Simulation summary

a shorted capacitor of wurtzite Al0.67Sc0.33N (0001) between Mo(110) electrodes, 8 cation planes thick, ordered alloy with zigzag chains of the rarer cation, at +2% biaxial strain, bcc Mo strained to fit the film, abrupt single-domain model by RPBE on r²SCAN+rVV10 geometries (remark: the same calculation in HSE06 missed its lab check; the electrode is strained by up to 5.7%) -> electron barrier (interface that the polarization points away from) 0.65 eV, electron barrier (interface that the polarization points toward) 0.88 eV, hole barrier (interface that the polarization points away from) 1.86 eV, hole barrier (interface that the polarization points toward) 1.63 eV
tetragonal P4mm PbTiO3 (001) grown on a SrO-terminated SrRuO3(001) bottom electrode and capped with an Au(001) top electrode, in short circuit, slab of 17 cation planes, TiO2-terminated, cubic perovskite SrRuO3 and fcc Au strained to fit the film, sharp single-domain model, P directed toward the bottom interface by TASK on r²SCAN+rVV10 geometries (remark: the same calculation in HSE06 missed its lab check; the top electrode is strained by up to 5.7%; sensitive to the k-mesh; carriers spilled into the film in r2SCAN+rVV10, so barriers and fields reflect a pinned band edge, not the interface) -> electron barrier (interface that the polarization points away from) 1.14 eV, electron barrier (interface that the polarization points toward) -0.35 eV, hole barrier (interface that the polarization points away from) 1.33 eV, hole barrier (interface that the polarization points toward) 2.82 eV
orthorhombic (Pca2_1) ZrO2(001) ferroelectric capacitor with Ti(0001) electrodes at zero bias, monodomain layer 8 cation planes thick, abrupt junctions, hcp Ti strained to be commensurate with it, P taken as the difference from cubic fluorite by TASK on r²SCAN+rVV10 geometries (remark: the same calculation in HSE06 missed its lab check; the film became distorted at an interface) -> electron barrier (interface that the polarization points away from) 0.93 eV, electron barrier (interface that the polarization points toward) 0.54 eV
orthorhombic (Pca2_1) Hf0.5Zr0.5O2(001) ferroelectric capacitor with Ti-terminated TiN(111) electrodes at zero bias, 8 cation planes thick, ordered alloy, rock-salt TiN strained to the film, abrupt single-domain model, polarization relative to cubic fluorite, Al in place of the metal of the electrode's first plane at the top interface, polarized away from the top interface by LDA on r²SCAN+rVV10 geometries (remark: the same calculation in HSE06 missed its lab check; the film became distorted at an interface) -> electron barrier (interface that the polarization points away from) 0.61 eV, electron barrier (interface that the polarization points toward) 0.30 eV, hole barrier (interface that the polarization points away from) 3.34 eV, hole barrier (interface that the polarization points toward) 3.66 eV
short-circuited Pt(111)/Hf0.5Zr0.5O2(111)/Pt(111) capacitor with the film in the ferroelectric Pca2_1 phase, 6 cation planes thick, ordered alloy, fcc Pt strained to fit the film, abrupt single-domain model, polarization counted from cubic fluorite, with 1/2 O removed and 1/2 N added for each outermost cation at its top interface, polarized toward the top interface by PBEsol with a finer k-mesh on r²SCAN+rVV10 geometries (remark: the same calculation in HSE06 missed its lab check; an electrode reconstructed) -> electron barrier (interface that the polarization points away from) 2.07 eV, electron barrier (interface that the polarization points toward) 1.88 eV, hole barrier (interface that the polarization points away from) 1.95 eV, hole barrier (interface that the polarization points toward) 2.14 eV
t-PbZr0.5Ti0.5O3(001) (space group P4mm) between Co-terminated CoAl(001) electrodes in short circuit, 16 cation planes thick, ending in (Zr,Ti)O2 below and PbO above, ordered alloy, CsCl-type CoAl strained to fit the film, abrupt single-domain model, polarized away from the top interface by RPBE on r²SCAN+rVV10 geometries (remark: the same calculation in HSE06 missed its lab check; sensitive to spin; a band edge is near the Fermi level in r2SCAN+rVV10, so carriers may spill into the film) -> electron barrier (interface that the polarization points away from) 1.32 eV, electron barrier (interface that the polarization points toward) 0.05 eV, hole barrier (interface that the polarization points away from) 1.19 eV, hole barrier (interface that the polarization points toward) 2.46 eV
a shorted capacitor of wurtzite Al0.67Sc0.33N (0001) between Ti-ended TiN(111) electrodes, 8 cation planes thick, ordered alloy with zigzag chains of the rarer cation, rock-salt TiN strained to fit the film, single domain, with 1/3 O added for each outermost cation at its top interface, polarized away from the top interface by RPBE on r²SCAN+rVV10 geometries (remark: the same calculation in HSE06 missed its lab check; the electrode is strained by up to 5.6%; an interface reacted; sensitive to spin; carriers spilled into the film in r2SCAN+rVV10, so barriers and fields reflect a pinned band edge, not the interface) -> electron barrier (interface that the polarization points away from) -0.24 eV, electron barrier (interface that the polarization points toward) 1.67 eV, hole barrier (interface that the polarization points away from) 3.34 eV, hole barrier (interface that the polarization points toward) 1.44 eV
a shorted capacitor of polar (Pca21) ZrO2 (111) between Ru(0001) electrodes, 6 cation planes thick, hcp Ru strained to fit the film, abrupt single-domain model, polarization counted from cubic fluorite, with 1/2 O added for each outermost cation at its top interface, polarized toward the top interface by TASK on r²SCAN+rVV10 geometries (remark: the same calculation in HSE06 missed its lab check) -> electron barrier (interface that the polarization points away from) 2.03 eV, electron barrier (interface that the polarization points toward) 2.62 eV, hole barrier (interface that the polarization points away from) 3.08 eV, hole barrier (interface that the polarization points toward) 2.49 eV
a shorted capacitor of polar (Pca21) Hf0.5Zr0.5O2 (001) between Mo(110) electrodes, 8 cation planes thick, ordered alloy, bcc Mo strained to fit the film, abrupt single-domain model, polarization counted from cubic fluorite, with Ti in place of the metal of the electrode's first plane at its top interface, polarized away from the top interface by LDA on r²SCAN+rVV10 geometries (remark: the same calculation in HSE06 missed its lab check) -> electron barrier (interface that the polarization points away from) 0.85 eV, electron barrier (interface that the polarization points toward) 1.34 eV, hole barrier (interface that the polarization points away from) 3.15 eV, hole barrier (interface that the polarization points toward) 2.65 eV
orthorhombic (Pca2_1) ZrO2(001) ferroelectric capacitor with Mo(110) electrodes at zero bias, 8 cation planes thick, bcc Mo strained to fit the film, abrupt single-domain model, polarization counted from cubic fluorite, with 1/2 O added and 1/2 H added for each outermost cation at its top interface, polarized away from the top interface by RPBE on r²SCAN+rVV10 geometries (remark: the same calculation in HSE06 missed its lab check) -> electron barrier (interface that the polarization points away from) 1.07 eV, electron barrier (interface that the polarization points toward) 1.21 eV, hole barrier (interface that the polarization points away from) 2.87 eV, hole barrier (interface that the polarization points toward) 2.73 eV
a shorted capacitor of polar (Pca21) Hf0.5Zr0.5O2 (001) between TaC(110) electrodes, 8 cation planes thick, ordered alloy, rock-salt TaC strained to fit the film, abrupt single-domain model, polarization counted from cubic fluorite by LDA on r²SCAN+rVV10 geometries (remark: the same calculation in HSE06 missed its lab check) -> electron barrier (interface that the polarization points away from) 1.76 eV, electron barrier (interface that the polarization points toward) 0.63 eV, hole barrier (interface that the polarization points away from) 2.19 eV, hole barrier (interface that the polarization points toward) 3.32 eV
a shorted capacitor of tetragonal (P4mm) KNbO3 (001) between Ag(001) electrodes, 17 cation planes thick, ending in NbO2, fcc Ag strained to fit the film, started as one domain, polarity named as it started by RPBE on r²SCAN+rVV10 geometries (remark: the same calculation in HSE06 missed its lab check; the film split into two opposed domains, so its polarization and field are only means; sensitive to the k-mesh; carriers spilled into the film in r2SCAN+rVV10, so barriers and fields reflect a pinned band edge, not the interface; rough, as the potential in the film isn't linear) -> electron barrier (interface that the polarization points away from) -0.49 eV, electron barrier (interface that the polarization points toward) -0.45 eV, hole barrier (interface that the polarization points away from) 2.09 eV, hole barrier (interface that the polarization points toward) 2.05 eV